{"formula": "monoclinic AlGa2Te3", "sg": "No. 12", "xc": "LDA", "remark": "doubtful: it includes the strain energy of another functional's geometry", "enthalpy of formation [eV/atom]": -0.32}
{"formula": "rhombohedral SnSrNa2I6", "sg": "No. 146", "xc": "PBEsol+D3", "volume [Å^3/atom]": 38.4}
{"formula": "tetragonal InTi2TaB", "sg": "No. 123", "xc": "HSE06", "minimum optical phonon frequency ω_min at the Γ point (imaginary modes negative) [1/cm]": 115.1}
{"formula": "scheelite-type scandium orthovanadate", "sg": "No. 88", "case": "+2% (110) biaxial strain, out-of-plane dimension fixed", "xc": "r2SCAN", "minimum optical phonon frequency ω_min at the Γ point (imaginary modes negative) [1/cm]": 158.6, "ε_∞ (isotropic average)": 5.459, "long-wavelength index of refraction (isotropic average)": 2.337}
{"formula": "InGa3Al4P8", "sg": "R3m", "xc": "r2SCAN", "calculated min. direct gap [eV]": 1.785}
{"formula": "monoclinic Rb3BAs2", "sg": "No. 15", "case": "at p = 1.5 GPa", "xc": "HSE06", "d_max from As to its first coordination shell [angstrom]": 1.860, "relative change in volume ΔV/V_0 [%]": -7.683}
{"formula": "orthorhombic caesium lead bromide", "sg": "No. 63", "xc": "AM05", "calculated min. direct gap [eV]": 2.830}
{"formula": "tetragonal Cu5AuPt2", "sg": "No. 139", "xc": "PET-OMAD-S (machine-learned potential)", "bulk elastic modulus [GPa]": 174}
{"formula": "trigonal AlInN2", "sg": "No. 156", "case": "+1.6% [1-100] uniaxial strain, lateral dimensions fixed", "experiment": "Al0.5In0.5N (alloy, wurtzite, P63mc): optical gap = 2.56 eV (film, sputtered on sapphire, degenerate n-type 10^20-10^21 cm-3, Burstein-Moss shifted)", "xc": "HSE06", "calculated E_g [eV]": 2.03}
{"formula": "Ba2P", "sg": "Fm-3m", "xc": "PBEsol", "remark": "doubtful: two programs disagree under PBEsol", "intrinsic resistivity at 300 K [μΩ cm]": 72.4}
{"formula": "MgCd2Zn4O7", "sg": "Cm", "xc": "PBEsol", "remark": "without LO-TO splitting", "highest Γ-point phonon frequency [1/cm]": 528}
{"formula": "Hf4Co", "sg": "I4/m", "case": "at 6 GPa", "xc": "PBEsol", "average DOS within approximately ±0.2 eV of the Fermi level [states/eV per atom]": 1.026}
{"formula": "tetragonal Ti2Ni2BaO7", "sg": "No. 139", "xc": "r2SCAN+rVV10", "remark": "not the ground state", "enthalpy of formation [eV/atom]": -2.65}
{"formula": "Nb6RuAu", "sg": "Pm-3", "xc": "SevenNet-l3i5 (machine-learned potential)", "G_VRH [GPa]": 43.69, "polycrystalline Young's modulus (Hill) [GPa]": 121.9, "elastic tensor component C11 [GPa]": 276.1, "elastic tensor component C12 [GPa]": 153.2, "elastic tensor component C44 [GPa]": 34.67, "VRH Poisson's ratio": 0.395}
{"formula": "orthorhombic GaInB2P4", "sg": "No. 38", "xc": "PET-MAD-S 1.6 (machine-learned potential)", "G_VRH [GPa]": 67.75, "polycrystalline Young's modulus (Hill) [GPa]": 167.9, "VRH Poisson's ratio": 0.239, "estimated Vickers hardness (empirical correlation) [GPa]": 10.23, "longitudinal wave velocity of the polycrystalline aggregate [km/s]": 6.952, "aggregate shear-wave velocity V_S [km/s]": 4.070}
{"formula": "trigonal Li3FrS2", "sg": "No. 164", "case": "+1% (10-10) biaxial strain", "xc": "r2SCAN+D4+SOC", "volume [Å^3/atom]": 33.2}